DFT results

monoclinic silver telluride by r2SCAN+rVV10 => E_f -0.1 eV/atom [experiment: formation enthalpy -36 kJ/mol, or -0.124 eV/atom (monoclinic, 298 K)]
Tl₂CuVSe₄ (thallium copper vanadium selenide) in C222₁, orthorhombic by r2SCAN+rVV10 => E_f -0.6 eV/atom
Na1 O28 S1 Ti7 V7 in P1, triclinic by r2SCAN+U => E_f -2.7 eV/atom
As4 Be2 Si1 Sn1 in Pc, monoclinic by r2SCAN+rVV10 => E_f -0.3 eV/atom
Ba₄SnGe (barium tin germanide) in P2₁/m, monoclinic by r2SCAN => E_f -0.7 eV/atom
K4 O1 S3 Zn2 in Cm, monoclinic by HSE06 => E_f -1.2 eV/atom
Sr3V2O8 in R-3c by r2SCAN => E_f -3.1 eV/atom
antiperovskite Fe3InN in Pm-3m by r2SCAN => E_f 0.0 eV/atom
Ta₇Sn₂H (tantalum tin hydride) in I4/mmm, tetragonal by r2SCAN => E_f 0.1 eV/atom
TiTaCo3Ga in P3m1 by r2SCAN => E_f -0.4 eV/atom
HfNb₈WC₈H₂ in Cm, monoclinic by r2SCAN => E_f -0.6 eV/atom
P2 Ra4 S1 in I4̄2d, tetragonal by r2SCAN+rVV10 => E_f -1.5 eV/atom